S1 Se1 V1, atomically thin sheet, +0.5% equibiaxial in-plane strain by DFT-LDA (remark: doubtful) => elastic strain energy 0.510 meV atom⁻¹, average in-plane stress (tensile positive) 0.481 N/m
chalcopyrite AgAlSe2 by GGA-PBEsol => isotropic shear modulus μ (Hill approximation) 17.91 GPa, VRH Young's modulus 49.03 GPa, elastic stiffness constant C11 80.68 GPa, elastic stiffness constant C12 55.14 GPa, elastic stiffness constant C13 54.33 GPa